Task: estimate the r²SCAN result for an In atom (bonded to 5 O; 3.19 Å from the defect) at interstitial H (charge -1; as a hydroxyl; nearest metals Zn at 2.5 Å, In at 2.5 Å, In at 2.7 Å, Zn at 2.7 Å and Zn at 2.8 Å) in a-InGaZnO$_4$ obtained at a quenching rate of 270 K ps⁻¹ (remark: not checked against measurements; a learned potential made the glass; the structure isn't a minimum in HSE06; it may ionize in a larger cell; metals trap two of the electrons, and in HSE06 such forms are almost never as stable as charge +1; includes a lasting rearrangement of the glass; without the cell's charged background, about 0.2 eV higher per unit of positive charge; with the core hole its sign may differ).
Answer: initial-state In 1s binding-energy shift (relative to its element's mean in the defect-free film) -0.55 eV and initial-state In 1s binding-energy shift (relative to the same atom without the defect) -0.25 eV